Computed values

Calculations on FH2K9Te3 (space group P-3m1, trigonal) with PET-MAD-S 1.6 (machine-learned potential) yield a volume of 29.5 Å³ per atom. With PBE, we obtain for the (010) surface of As3Ga2In (space group Imm2, orthorhombic) (6.2 Å film) an electron affinity of 4.74 eV. Calculations on FeLa4Mn3Si4 (space group I-42m, tetragonal) with PBE yield a net moment of 0.43 μB per atom. With AM05, we obtain for a (0001) film of LiHg3 (about 7 Å thick, with Zn for the outermost Hg) a work function of 2.95 eV.